Computed values

zirconium tantalum boride ZrTa2B [C2/m] by PBEsol => calculated band gap 0.0 eV